r2SCAN+rVV10 gives γ-tin nitride a C33 of 287 GPa, a C44 of 142 GPa and a C66 of 142 GPa.

DFT-r2SCAN gives antifluorite Be2B [Fm-3m] a C33 of 271 GPa, a C44 of 143 GPa and a C66 of 143 GPa.

AM05 predicts that 3C-SiC [F-43m] has a C33 of 389 GPa, a C44 of 244 GPa and a C66 of 244 GPa. In experiments on SiC (F-43m), the C44 is 252 GPa (β (zincblende)).

optB86b-vdW gives 3R-silver gallium oxide a C33 of 416 GPa, a C44 of 14.2 GPa and a C66 of 75.7 GPa.